First-principles data

compound	symmetry	system	functional	remark	E_surf [J/m^2]
L12 La3In(111) slab	-	-	r2SCAN	-	0.78
CeThN3H(0001) slab	No. 156	-	r2SCAN+rVV10	may be polar	1.27
BaPtSn3(112) slab	No. 107	-	r2SCAN	-	0.65
2H-lead(II) iodide(01-12) slab	-	-	r2SCAN+rVV10	-	0.20
Tl2SnO3(100) slab	No. 63	-	r2SCAN	-	0.07
Mg3Ga2AlB6	P3m1	(0001) surface, another cut	r2SCAN	-	0.92
Rb2Si5O11(001) slab	No. 5	-	r2SCAN+rVV10	-	0.42
RbCu4S4(10-13) slab	No. 164	-	PBE	-	0.23